Compound & Symmetry & Method & net spin moment [Bohr magnetons per atom] \\
\hline
Al1 Ge1 Mo1 & P3112 & r2SCAN & 0.0 \\
Cu1 Ga4 & I4/mmm & vdW-DF-cx & 0.0 \\
Au3 Mg4 Pd1 & Im-3m & r2SCAN & 0.0 \\
CsGe & P-43n & r2SCAN & 0.0 \\
GeAs2Te2 & R-3m & r2SCAN+rVV10 & 0.0 \\
F6 Ge1 N2 O8 S2 & P21/c & rev-vdW-DF2 & 0.0 \\
Ba4 Bi3 O12 Pb1 & R-3 & r2SCAN+rVV10 & 0.0 \\
Au1 O4 Ra2 & I4/mmm & r2SCAN & 0.0 \\
Ba1 In1 K1 Mo1 O6 & F-43m & r2SCAN & 0.0 \\
As2 In2 Mg1 S2 Se2 & P-3m1 & r2SCAN+rVV10 & 0.0 \\
Cd1 Ge6 Te7 & R3 & r2SCAN & 0.0 \\
Ca3 I2 Sn1 & P3112 & r2SCAN+rVV10 & 0.0 \\